Calculated properties

We ran r2SCAN on C12A7 electride (Ca₆Al₇O₁₆) and found that its mass per unit volume is 2.64 g/cm³, its decomposition energy ΔE_d (compound minus competing phases) is 0 meV atom⁻¹, its cohesion energy is 6.14 eV per atom and its D(E_F) is 0.07 per eV per atom. When Sr₅Bi₃O (strontium bismuth oxide) (I4/mcm) is calculated with r2SCAN+rVV10, the mass per unit volume is 6.03 g/cm³, the decomposition energy ΔE_d (compound minus competing phases) is 16 meV atom⁻¹ and the cohesion energy is 3.81 eV per atom. We ran r2SCAN+rVV10 on Bi4As2S3 (P-3m1) and found that its mass per unit volume is 7.57 g/cm³, its decomposition energy ΔE_d (compound minus competing phases) is 60 meV atom⁻¹ and its cohesion energy is 3.05 eV per atom. When SnTe (tin telluride) (Pnma) is calculated with optB86b-vdW, the mass per unit volume is 6.43 g/cm³ and the decomposition energy ΔE_d (compound minus competing phases) is 27 meV atom⁻¹. When SnTe (Fm-3m) is measured, the density is 6.445 g/cm³ (single crystal, 300 K). We ran PBEsol on intermetallic W₈Cr (I4/mmm) and found that its mass per unit volume is 18.41 g/cm³, its decomposition energy ΔE_d (compound minus competing phases) is 43 meV atom⁻¹ and its D(E_F) is 0.45 per eV per atom. We ran r2SCAN on WSiO₅ (P4/n) and found that its mass per unit volume is 5.77 g/cm³, its decomposition energy ΔE_d (compound minus competing phases) is 25 meV atom⁻¹ and its cohesion energy is 6.43 eV per atom. When CeZr₁₅O₃₂ (cerium zirconium oxide) (P1) is calculated with PBE0, the mass per unit volume is 5.89 g/cm³ and the decomposition energy ΔE_d (compound minus competing phases) is 14 meV atom⁻¹. When Gd₅Pd₂Sb (gadolinium palladium antimonide) (I4/mcm) is calculated with r2SCAN, the mass per unit volume is 8.80 g/cm³, the decomposition energy ΔE_d (compound minus competing phases) is 32 meV atom⁻¹, the cohesion energy is 4.63 eV per atom and the D(E_F) is 0.95 per eV per atom. When V5Se4 (I4/m) (no spin) is calculated with r2SCAN, the mass per unit volume is 6.20 g/cm³, the cohesion energy is 4.45 eV per atom and the D(E_F) is 0.452 per eV per atom. When Fe3Al2Si3 (P-1) is calculated with r2SCAN+rVV10, the mass per unit volume is 5.34 g/cm³, the decomposition energy ΔE_d (compound minus competing phases) is -13 meV atom⁻¹ and the cohesion energy is 4.90 eV per atom. When KDyO₂ (potassium dysprosium oxide) (R3̄m) is calculated with r2SCAN, the mass per unit volume is 6.07 g/cm³ and the decomposition energy ΔE_d (compound minus competing phases) is -154 meV atom⁻¹. Measurements on it find a density of 5.95 g/cm³ (α-NaFeO2 type, powder, directly measured, not X-ray density). When TlGaS (thallium gallium sulfide) (P31m) is calculated with r2SCAN+rVV10, the mass per unit volume is 7.19 g/cm³, the decomposition energy ΔE_d (compound minus competing phases) is 156 meV atom⁻¹, the cohesion energy is 3.18 eV per atom and the D(E_F) is 0.07 per eV per atom. We ran r2SCAN+rVV10 on Hg₈Zn₃TiTe₁₂ (mercury zinc titanium telluride) (P1) and found that its mass per unit volume is 7.14 g/cm³, its decomposition energy ΔE_d (compound minus competing phases) is 59 meV atom⁻¹ and its cohesion energy is 2.19 eV per atom. We ran r2SCAN on BaPtAs₂ (barium platinum arsenide) (Cmcm) and found that its mass per unit volume is 7.51 g/cm³, its decomposition energy ΔE_d (compound minus competing phases) is 20 meV atom⁻¹ and its cohesion energy is 4.34 eV per atom. We ran r2SCAN on LiRhGe (lithium rhodium germanide) (P4/nmm) and found that its mass per unit volume is 6.05 g/cm³, its decomposition energy ΔE_d (compound minus competing phases) is -13 meV atom⁻¹, its cohesion energy is 4.24 eV per atom and its D(E_F) is 0.20 per eV per atom. When Ba2CaTeO6 (Fm-3m) is calculated with r2SCAN, the mass per unit volume is 6.01 g/cm³, the decomposition energy ΔE_d (compound minus competing phases) is -93 meV atom⁻¹ and the cohesion energy is 5.18 eV per atom. In the lab, Ba2CaTeO6 (Fm-3m) shows a density of 6.04 g/cm³ (perovskite-type, X-ray density).